We ran r2SCAN, for the best-conducting or the mean polarisation on GaGeY [I4$_1$md] and found that its lowest plasmon excitation energy (polarization-averaged or polarized along the best-conducting direction) is 15.10 eV. When CaHf$_2$S$_3$Se [Pm] is calculated with r2SCAN, for the best-conducting or the mean polarisation, the lowest plasmon excitation energy (polarization-averaged or polarized along the best-conducting direction) is 1.86 eV. When D022 Pd$_3$Ta [I4/mmm] is calculated with r2SCAN, for the best-conducting or the mean polarisation (remark: above a zero of ε1 at 0.79 eV that is too damped to count), the lowest plasmon excitation energy (polarization-averaged or polarized along the best-conducting direction) is 9.96 eV. When Hg$_5$O [R-3m] is calculated with r2SCAN+rVV10, for the best-conducting or the mean polarisation (remark: above a zero of ε1 at 0.54 eV that is too damped to count), the lowest plasmon excitation energy (polarization-averaged or polarized along the best-conducting direction) is 7.95 eV.